Calculated properties

MoSi2-type Cr₂Al by PBEsol+DMFT → largest screened d-shell local moment in the paramagnetic phase 0.267 Bohr magnetons, largest instantaneous d-electron local moment 1.949 Bohr magnetons, mass enhancement m*/m 1.328
ordered Cd₀.₇₅Zn₀.₂₅S₀.₅Se₀.₅ (R3m) by r²SCAN (remark: without LO-TO splitting) → highest Γ-point phonon frequency 315 cm-1
intermetallic Ta₂Pd₃Ag (P4mm) by GGA-PBEsol (remark: without LO-TO splitting) → highest Γ-point phonon frequency 207 cm-1
intermetallic VTa₅Pt₂ (P-4m2) by PBEsol+SOC → net spin moment 0.06 μ_B/atom